Computed values

Within hybrid DFT (HSE06), rock-salt HfN in Fm-3m (+3.6% shear strain between [110] and [001]) is found to have a density of states within about 0.2 eV of the Fermi energy of 0.256 states/eV per atom, a mean Fermi speed of 12.48 10⁵ m/s, a strain-induced change in total energy of 5.459 meV per atom and a shear stress component of 4.540 GPa.

tetragonal ZnAu2GeTe4 in I-42m was studied in PET-MAD-S 1.6 (machine-learned potential), where its cell volume per atom equals 30.0 Å3/atom.

Within DFT (PBEsol), Hf2AuNi in Amm2 (remark: without LO-TO splitting) is found to have a highest-frequency Γ mode without LO–TO splitting of 180 cm^-1.

tetragonal Cu2LuLaO2Te2 in P4mm was studied in r2SCAN+D3(BJ)-ATM, where its cell volume per atom equals 19.0 Å3/atom.

Within DFT (PBEsol), monoclinic CdZnRb2OSe2 in Cm is found to have a total (electronic + ionic) dielectric constant of 11.4.

Within WC, monoclinic Rb2GeF2Cl4 in C2/m (remark: doubtful: it includes the strain energy of another functional's geometry) is found to have an E_form of -1.88 eV atom⁻¹.

Within DFT (LDA), tetragonal Ga2CuAg in I-4m2 is found to have an E_form of 0.02 eV atom⁻¹.

monoclinic AuNa4Br2Cl in P2/m was studied in DFT (LDA), where its harmonic mean of the directional hole effective masses equals 0.632 m_e.